First-principles data

| formula | symmetry | case | method | remark | result |
|---|---|---|---|---|---|
| cubic SiAs4Se8 | #216 | V_Si | HSE06 | further charges may be stable | (+2/0) level relative to the valence band maximum 0.04 eV; (+2/0) level's depth below the conduction band minimum 0.99 eV; (0/-4) level relative to the valence band maximum 0.52 eV; (0/-4) level's depth below the conduction band minimum 0.51 eV |
| tetragonal ordered CdGe0.5Si0.5As2 | #82 | V_As | HSE06 | further charges may be stable | (+1/-1) level relative to the valence band maximum 0.36 eV; (+1/-1) level's depth below the conduction band minimum 0.65 eV |
| Ba2NH | R-3m | interstitial Ba | r2SCAN with HSE06 band edges | - | (+2/+1) level relative to the valence band maximum 1.46 eV; (+2/+1) level's depth below the conduction band minimum 0.53 eV; (+1/0) level relative to the valence band maximum 1.65 eV; (+1/0) level's depth below the conduction band minimum 0.33 eV |
| amorphous SiO2 | - | Ni on Si's site, mean over sites | r2SCAN | the same calculation in HSE06 failed its lab check; a learned potential made the glass | (+1/0) level relative to the valence band maximum -0.02 eV |
| rhombohedral silver orthoborate | #167 | V_B | HSE06 | further charges may be stable | (+1/0) level relative to the valence band maximum 1.24 eV; (+1/0) level's depth below the conduction band minimum 0.97 eV |
| rhombohedral platinum disulfide | #166 | F_S | DD-RSH-CAM | - | (+1/0) level relative to the valence band maximum 1.08 eV; (+1/0) level's depth below the conduction band minimum 1.06 eV |
| cubic ordered Cd0.125Zn0.875Se | #216 | Al_Zn, Wyckoff site 24g, x = 0.0, y = 0.25, z = 0.25 | HSE06 | further charges may be stable | (+1/0) level relative to the valence band maximum 2.19 eV |
| monoclinic BaAs2O6 | #15 | Ba_i | r2SCAN with HSE06 band edges | further charges may be stable | (+2/0) level relative to the valence band maximum 2.94 eV; (+2/0) level's depth below the conduction band minimum 2.06 eV |
| Li3SbO4 | P2/c | C on O's site, site 4g at 0.28 0.4 0.51 | r2SCAN with HSE06 band edges | - | (+2/0) level relative to the valence band maximum 2.72 eV; (+2/0) level's depth below the conduction band minimum 2.43 eV |
| tetragonal Ba3ZnON2 | #123 | Mn_Zn | HSE06 | - | (+1/0) level relative to the valence band maximum 0.78 eV; (+1/0) level's depth below the conduction band minimum 0.51 eV; (0/-1) level relative to the valence band maximum 0.89 eV; (0/-1) level's depth below the conduction band minimum 0.40 eV |
| rhombohedral ordered GeTe0.75Se0.25 | #160 | Ni_Ge, Wyckoff site 9b, x = 0.16, y = 0.84, z = 0.33 | HSE06 | - | (0/-1) level relative to the valence band maximum 0.43 eV; (0/-1) level's depth below the conduction band minimum 0.05 eV; (-1/-2) level relative to the valence band maximum 0.48 eV; (-1/-2) level's depth below the conduction band minimum 0.00 eV |
| monoclinic ordered CuAlTe0.5S1.5 | #5 | V_Te | DD-RSH-CAM | - | (+2/0) level relative to the valence band maximum 0.87 eV; (+2/0) level's depth below the conduction band minimum 2.06 eV; (0/-1) level relative to the valence band maximum 2.55 eV; (0/-1) level's depth below the conduction band minimum 0.37 eV |
| In3AlAs4 | P-43m | As on Al's site | HSE06 | - | (+2/+1) level relative to the valence band maximum 0.48 eV; (+2/+1) level's depth below the conduction band minimum 0.56 eV; (+1/0) level relative to the valence band maximum 0.81 eV; (+1/0) level's depth below the conduction band minimum 0.23 eV |
| ternary skutterudite Ge3Ir2S3 | #148 | H_i | HSE06 | - | (+1/-1) level relative to the valence band maximum 0.28 eV; (+1/-1) level's depth below the conduction band minimum 1.31 eV |
| orthorhombic Hg2GeO4 | #70 | La_Hg | r2SCAN+rVV10 with HSE06 band edges | further charges may be stable | (+1/0) level relative to the valence band maximum 2.24 eV |
| rhombohedral CaY2ZrO6 | #146 | V_Ca | r2SCAN with HSE06 band edges | further charges may be stable | (+3/+2) level relative to the valence band maximum 0.91 eV; (+3/+2) level's depth below the conduction band minimum 5.33 eV |